Calculated properties

Pt2NiAl4 [R-3m], (10-10) surface, 4.8 Å film
functional: vdW-DF3-opt2
remark: doubtful: it includes the strain energy of another functional's geometry
surface energy per unit area: 1.76 J/m2

tetragonal CuAlSnSe₄ [I4̄], Bi_{Sn}, 1 out of 5
functional: r²SCAN+D3(BJ)-ATM
net spin magnetization integrated over the cell: 1 μ_B
maximum spin magnetic moment on a single atom: 0.109 μ_B